Crystal, Case, Functional, Remark, Result
reaction Ir(CH2CHCH2)(CO)3* + O* → Ir(CH2CHCH)(CO)3* + OH* on Ir(211) precovered with 7.7 O per nm², periodic surface cell of 1.82 square nanometres, harmonic transition-state theory on optB88-vdW//rev-vdW-DF2, "the same calculation in rev-vdW-DF2 missed its lab check on clean surfaces' barriers; an adsorbed state may be short-lived; it may split as it lands; only an estimate, as no saddle converged; may be too fast, as any rise to the separated fragments isn't counted", "log10 of the forward rate constant in s⁻¹ at 200 °C, per site at unit coverages 2.2; log10 of the forward rate constant in s⁻¹ at 300 °C, per site at unit coverages 4.1; log10 of the forward rate constant in s⁻¹ at 400 °C, per site at unit coverages 5.4"
the reaction N2H4* → NH2NH* + H* on Rh(111) precovered with 9.9 CO per nm², 1.01 nm² cell, harmonic transition-state theory on RPBE//rev-vdW-DF2, -, "decadic logarithm of the forward rate coefficient in s⁻¹ at 200 °C 0.0; decadic logarithm of the forward rate coefficient in s⁻¹ at 300 °C 2.3; decadic logarithm of the forward rate coefficient in s⁻¹ at 400 °C 4.0; log₁₀(k_−1/s⁻¹), reverse step, per site with θ = 1 for each reacting adsorbate, T = 300 °C 3.7"